First-principles data

| crystal | space group | system | functional | remark | result |
|---|---|---|---|---|---|
| H-containing amorphous SiBCN (8 at.% H, simulated as Si28B24N54C8H10) | - | reaction B-C + H2O → B-OH + H-C of one molecule with one B-C bond, one reaction site chosen for its low-lying saddle point, scissile bond 1.59 Å, target B with a first shell of 2 N and 1 C, leaving C with 3 B and 1 Si at 99°, 116° and 126° to the scissile bond | rev-vdW-DF2 on r2SCAN+rVV10 geometries | not checked against measurements; the glass is a bond-switching model; this glass's gap and easiest reactions may be those of defects | initial-state energy (molecule next to the bond) referenced to the free gas and the bare glass -1.05 eV |
| gas-phase reaction BMe2(iBu) → BMe2 + iBu | - | - | r2SCAN-D4//PBE0-D3(BJ) | not checked against measurements | ΔH_diss(298 K) of the bond 385.3 kJ mol⁻¹ |
| InGaZnO4 | P2/m | Ga on Zn's site next to Mg on Zn's site, Ga and Zn ordered in rows, charge +1, atom: Ga with 5 O at 1.86 to 2.25 Å, part of the defect | DFT (r2SCAN) | - | ground-state q_Bader(Ga) 1.93 e; Ga Bader charge variation ΔQ with respect to the perfect lattice 0.00 e |
| reaction AlH(Me-amd)* → Al(Me-amd)* + H* on Al-terminated θ-CuAl2(001) | - | Me-amd: N,N'-dimethylacetamidinate | r2SCAN+rVV10//rev-vdW-DF2 | the same calculation in rev-vdW-DF2 missed its lab check | activation barrier relative to the adsorbed reactant 0.71 eV |